Formula, Case, Functional, Remark, Ionization potential [eV]
HfZrSnSe6, "ultrathin sheet, under an in-plane biaxial strain of +3%", DFT (LDA), -, 6.18
LaYGeI2, "ultrathin sheet, under an in-plane biaxial strain of -0.75%", DFT-PBE, doubtful, 4.81